DFT results

1. tetragonal Pd3Ga2 in I4/mmm, no. 139: r2SCAN meta-GGA mean Bader basin volume (Pd) 16.5 Å³, mean Bader basin volume (Ga) 11.6 Å³
2. monoclinic TmHfF7 in P21, no. 4: r2SCAN meta-GGA nearest neighbours (Hf–F) 1.99 Å, nearest neighbours (Tm–F) 2.13 Å
3. cubic ScIrGa3 in Pm-3m, no. 221: r2SCAN meta-GGA bulk modulus 138 GPa
4. orthorhombic Tb2SiO4Se in Pbcm, no. 57: r2SCAN meta-GGA electrons per atom (filled shells, Tb 5d) 1.3, band centre from the valence band top (filled shells, Tb 5d) -4.67 eV, electrons per atom (filled shells, Si 3p) 0.9, band centre from the valence band top (filled shells, Si 3p) -6.84 eV, electrons per atom (filled shells, O 2p) 5.0, band centre from the valence band top (filled shells, O 2p) -5.25 eV
5. orthorhombic FeNiGaAl in Pmmm, no. 47: r2SCAN meta-GGA reflectance (450 nm) 46 %, reflectance (550 nm) 53 %, reflectance (633 nm) 59 %, reflectance (650 nm) 60 %
6. monoclinic K2AsS3 in C2/m, no. 12: r²SCAN with spin–orbit coupling valence spin splitting 0.00 meV, valence spin splitting coefficient α 0.00 eV Å, conduction spin splitting 0.00 meV, conduction spin splitting coefficient α 0.00 eV Å
7. monoclinic VMo4Al in C2/m, no. 12: r2SCAN meta-GGA reflectance (450 nm) 57 %, reflectance (550 nm) 58 %, reflectance (633 nm) 60 %, reflectance (650 nm) 61 %
8. tetragonal TiNb4Ir5 in P4/mmm, no. 123, 193Ir Mössbauer spectroscopy: r2SCAN meta-GGA mean isomer shift against Ir metal 1.15 mm/s
9. monoclinic Na3TlY2O6 in C2/m, no. 12: r2SCAN meta-GGA formation energy -2.4 eV per atom
10. monoclinic RhTc2O8 in C2/m, no. 12: r²SCAN+rVV10 net magnetic moment 0.0 μB per atom
11. GdNpO4 in P4/mmm: r2SCAN meta-GGA magnetisation 1.36 T
12. C5A3 (Ca5Al6O14): r2SCAN meta-GGA distance to the next valence band 0.00 eV
13. cryolite-type Na3CrF6: r²SCAN+U shifted to the HSE06 gap onset of direct absorption at 1 per μm 6.11 eV, theoretical onset above band gap 0.11 eV, onset of direct absorption at 10 per μm 8.66 eV, direct absorption at 589 nm 0.00 per μm, efficiency of an ideal solar cell 0.5 μm thick by direct absorption 0.0 %
14. monoclinic Y2Ta3Si4 in P21/c, no. 14: r2SCAN meta-GGA colour CIELAB (L*) 74, colour CIELAB (a*) 2, colour CIELAB (b*) 2, colour CIELAB (C*) 2
15. Pd4Pt2Au3 in C2/m: r2SCAN meta-GGA volume 16 Å³ per atom
16. tetragonal Mg4HfPd15 in P4/mmm, no. 123: r2SCAN meta-GGA plasma frequency 4.39 eV, rms Fermi velocity 3.81 ×10⁵ m/s, resistivity times mean free path 12.2 ×10⁻¹⁶ Ω m², lowest plasma frequency 3.80 eV, highest plasma frequency 4.66 eV, resistivity times mean free path along best axis 10.8 ×10⁻¹⁶ Ω m²
17. tetragonal HfTa2Mo3 in P4/mmm, no. 123: r2SCAN meta-GGA mean Bader charge (Hf) 1.06 e, mean Bader charge (Ta) 0.54 e, mean Bader charge (Mo) -0.72 e
18. tetragonal MgNiAl5 in P4/mmm, no. 123: r2SCAN meta-GGA permittivity at 633 nm (ε1) -18, permittivity at 633 nm (ε2) 35
19. orthorhombic La3Pd3Al8 in Immm, no. 71: r2SCAN meta-GGA bulk modulus 86 GPa
20. Ba2LaV3O11 in P21/c: HSE06 hybrid DFT theoretical band gap 5.1 eV
21. triclinic MoH5C9O3F3 in P1, no. 1: r²SCAN+rVV10 electron mass (at 24° from the normal to the ac plane) 13 m_e, electron mass (at 19° from [01−1]) 33 m_e
22. tetragonal MnPdPt2 in I4/mmm, no. 139: r2SCAN meta-GGA states at Fermi level with spin-orbit coupling 1.05 per eV per atom
23. orthorhombic Ba2Ge5N8 in Pmn21, no. 31: r2SCAN meta-GGA nearest neighbours (Ge–N) 1.78 Å, nearest neighbours (Ba–N) 2.65 Å
24. monoclinic Mo2Mn4Ga3C3 in C2/c, no. 15: r2SCAN meta-GGA plasma frequency 2.71 eV, rms Fermi velocity 3.08 ×10⁵ m/s, resistivity times mean free path 22.6 ×10⁻¹⁶ Ω m², lowest plasma frequency 2.21 eV, highest plasma frequency 3.00 eV, resistivity times mean free path along best axis 19.2 ×10⁻¹⁶ Ω m²